Simulation summary

According to HSE06, Mg on Zn's site next to Zn on Ga's site in InGaZnO4 (P2/m) (with its cations ordered, net spin 1 μB at charge 0 and 0 μB at charge -1) (remark: from an extrapolated curve; such barriers missed their lab check, and real ones can be far lower) has a Marcus capture barrier (electron capture at charge 0) of 0.63 eV, a classical capture barrier from the configuration-coordinate curves (hole capture at charge -1) of 0.00 eV and a Marcus capture barrier (hole capture at charge -1) of 0.02 eV.